Calculated properties

Crystal  Symmetry  Case  Method  Remark  Result
Rh2O3(II)  -  H interstitial, growth conditions giving the lowest defect formation energy  r2SCAN with HSE06 band edges  further charges may be stable  formation energy at the VBM for charge state +1 0.70 eV
gamma-GaSe  -  H interstitial, growth conditions giving the lowest defect formation energy  r2SCAN+rVV10 with HSE06 band edges  -  formation energy at the VBM for charge state +1 1.13 eV; formation energy at the VBM for charge state 0 2.41 eV; formation energy at the VBM for charge state -1 2.55 eV
CsSnSe3  P-1  Se vacancy, site 2i at 0.19 0.62 0.61, in the growth that favours it most  r2SCAN+rVV10 with HSE06 band edges  further charges may be stable; From another starting structure this defect rearranged the whole cell, so a lower form exists, its energies are upper limits, and its levels may be wrong  formation energy at the VBM for charge state +2 -0.52 eV; formation energy at the VBM for charge state 0 0.85 eV; formation energy at the VBM for charge state -1 2.44 eV; formation energy at the VBM for charge state -2 4.11 eV
Cd8Te7Se  F-43m  Te on Se's site, in the growth that favours it most  r2SCAN+rVV10 with HSE06 band edges  Its formation energy is below zero at every Fermi level, so either the crystal takes up this defect in bulk, or a competing phase that would limit it isn't listed  formation energy at the VBM for charge state 0 -0.13 eV